TiAg3F7 (R3m), neutral H(i) defect, 33-atom cell, chemical potentials of the pure elements | DFT-r2SCAN | defect formation enthalpy ΔHf: 0.71 eV
Ge5Si2C (Cmm2), neutral Cu(i) defect, 32-atom cell, chemical potentials of the pure elements | r2SCAN+rVV10 (remark: doubtful: it includes the strain energy of another functional's geometry) | defect formation enthalpy ΔHf: 1.33 eV
PtNi5Al6 (Pmmm), neutral O interstitial, 24-atom cell, from the pure elements | DFT-PBEsol | defect formation enthalpy ΔHf: -1.31 eV
Al8Mg3Ca (P3m1), neutral Vac(Al) defect (site 4 of 4), 36-atom cell, chemical potentials of the pure elements | DFT (LDA) (remark: doubtful: it includes the strain energy of another functional's geometry) | defect formation enthalpy ΔHf: 0.61 eV
Ti6Na2O13 (C2/m), neutral Vac(O) defect (site 1 of 7), 42-atom cell, chemical potentials of the pure elements | SevenNet-0 (machine-learned potential) | defect formation enthalpy ΔHf: 4.84 eV
WTiN2 (P3m1), neutral Vac(N) defect (next to 4 Ti), 32-atom cell, chemical potentials of the pure elements | DFT-PBEsol | defect formation enthalpy ΔHf: 3.36 eV
Cd3Mg3S5Te (Cm), neutral Vac(Mg) defect (next to 4 S), 36-atom cell, chemical potentials of the pure elements | PET-OMat-S (machine-learned potential) | defect formation enthalpy ΔHf: 4.99 eV
In2Ni6N (P4/mmm), neutral H(i) defect, 36-atom cell, chemical potentials of the pure elements | DFT-PBEsol | defect formation enthalpy ΔHf: -0.64 eV